Computed values

compound; space group; system; method; remark; ΔH_f [eV per atom]; expt.
Cd2Zn3Se2Te3; No. 160; -; PET-OMAD-S (machine-learned potential); -; -0.4; -
SnPbTeSe; No. 1; -; PET-OMAD-S (machine-learned potential); -; -0.4; -
Zn2HgSn; Cm; -; DFT-PBEsol; -; 0.1; -
Sr3Hf2TaO9; No. 123; -; DFT (LDA); doubtful: it includes the strain energy of another functional's geometry; -3.5; -
TaWS2Se2; No. 187; -; DFT-PBE; doubtful: it includes the strain energy of another functional's geometry; -0.8; -
Zr3GeO8; No. 65; -; DFT-PBE; -; -2.9; -
TiMoCo2Si2; No. 11; -; DFT-PBE; -; -0.7; -
Ga3Al3AsSb5; No. 156; -; DFT (LDA); -; -0.1; -
Al2AsN; No. 216; -; DFT-PBE; doubtful: it includes the strain energy of another functional's geometry; -0.5; -
W2SSe3; No. 25; -; PET-OMat-S+D3(BJ) (machine-learned potential); -; -0.7; -
PbSn4S5; I4/mmm; -; PW91; doubtful: it includes the strain energy of another functional's geometry; -0.5; -
MgZn6O7; No. 44; -; DFT (LDA); -; -2.0; -
Sc7AlN8; No. 12; -; r2SCAN+rVV10; doubtful: it includes the strain energy of another functional's geometry; -2.1; -
Pb2STe; No. 12; C2/m order; DFT (r2SCAN); doubtful: it includes the strain energy of another functional's geometry; -0.6; -
LaYAl2O6; No. 121; -; DFT (r2SCAN); doubtful: it includes the strain energy of another functional's geometry; -3.7; -
Pb2TiNbO6; No. 123; -; DFT-PBEsol; -; -2.3; -
Ba2MnVO6; No. 123; -; DFT (r2SCAN); doubtful: it includes the strain energy of another functional's geometry; -2.7; -
tetragonal ZrO2; -; -; DFT (LDA); doubtful: it includes the strain energy of another functional's geometry; -3.9; ZrO2 (monoclinic, P21/c): formation enthalpy -261.5 kcal/mol (298 K)
Cd3SeTe2; No. 119; -; r2SCAN+rVV10+SOC; -; -0.6; -
Ta2NbP3; P-3m1; -; DFT (LDA); -; -0.6; -
VPt2Se6; -; sheet; DFT-PBEsol; doubtful: it includes the strain energy of another functional's geometry; -0.4; -
Sn3MoS2Se6; No. 156; -; rev-vdW-DF2; -; -0.2; -
Sn4SSe3; Pm; -; DFT (LDA); doubtful: it includes the strain energy of another functional's geometry; -0.4; -
LuRe6Sn6; No. 191; -; DFT (r2SCAN); doubtful: it includes the strain energy of another functional's geometry; 0.2; -
Na2NdCrSb2; No. 12; -; DFT-PBE; -; -0.3; -
Hf4Si3Ge; P2/m; -; SCAN; doubtful: it includes the strain energy of another functional's geometry; -0.5; -
GeZrO4; No. 31; -; DFT-PBEsol; -; -2.6; -
TaNb3As2P2; Pmm2; -; DFT-PBEsol; -; -0.9; -
B20 RuGe; P213; -; DFT-PBE; doubtful: it includes the strain energy of another functional's geometry; -0.2; -
Zr2TiSnS8; No. 12; C2/m order with 33% unlike pairs; DFT-PBE; -; -1.1; -
Ba2ZnTeO6; No. 225; -; rSCAN; doubtful: it includes the strain energy of another functional's geometry; -2.2; -
Hf3Si2; P4/mbm; -; DFT (r2SCAN); -; -0.8; -